Crystal  Symmetry  System  Theory  Calculated largest eigenvalue gap in the neighborhood of the Fermi level [eV]  Calculated electronic gap between occupied and empty levels [eV]
Zn2CdS2Se  P63mc  Va_S^0 defect (next to 4 Zn), 48-atom cell  BLYP  1.334  1.334